Calculated properties

TiAu$_{4}$ [C2/m] by PET-MAD-S 1.6 (machine-learned potential) -> lowest optical phonon frequency at Γ (imaginary shown as negative) 66.73 cm^-1
HfPdNiAl [P6$_{3}$mc] by r2SCAN -> density ρ 9.931 g/cc, nearest-neighbor distance averaged over all atoms 2.560 Å, unit-cell parameter a 4.157 Å, length of lattice vector c 8.281 Å, closest interatomic contact involving palladium 2.541 Å
Ta$_{2}$Mo$_{3}$ [C2/m] by SCAN -> cell volume per atom 16 A^3/atom
SnZn$_{2}$F$_{6}$ [P$\bar{6}$2m] by r2SCAN (remark: doubtful) -> hole conductivity effective mass (directional harmonic mean) 2.347 m₀
WCrNi$_{6}$ [Pmm2] by PET-OMat-S (machine-learned potential) -> K$_{0}$ 211 GPa
potassium hexafluoroiodate (KIF$_{6}$) [R$\bar{3}$m] by PET-MAD-S 1.6 (machine-learned potential) -> lowest optical phonon frequency at Γ (imaginary shown as negative) -92.64 cm^-1
Ba$_{3}$SnBr$_{2}$ [Immm] by PBEsol -> DOS near E$_{F}$ (about ±0.2 eV) 0.332 states/eV per atom
α-O [C2/m], at 1.5 GPa by HISS -> hole conductivity effective mass (directional harmonic mean) 3.896 m₀, max. atomic spin moment m$_{s}$ 0.660 μB
SrB2S4 [I4/m] by PBEsol -> hole conductivity effective mass (directional harmonic mean) 0.894 m₀, shear modulus (VRH average) 10.26 GPa, isotropic Young's modulus in the Voigt–Reuss–Hill (VRH) scheme 27.87 GPa, relative total energy (R$\bar{3}$ phase taken as zero) -3.32 meV/atom, ν$_{H}$ 0.358
BiAlF6 [R-3] by PBEsol (remark: doubtful) -> hole conductivity effective mass (directional harmonic mean) 6.794 m₀
NiCu6Al [P4/mmm] by r2SCAN -> cell volume per atom 12 A^3/atom
HfTa4CN4 [R3m] by PBEsol -> cell volume per atom 11 A^3/atom